the ZrBr4* → ZrBr3* + Br* step on Al-terminated D0₂₃-ZrAl3(110) was studied in rev-vdW-DF2 (remark: this method puts whole depositions too far uphill), where its ΔrE for separately adsorbed species equals 0.32 eV.